DFT results

SrMg2CrN4 (Pmn21); PBEsol; theoretical direct band gap 1.723 eV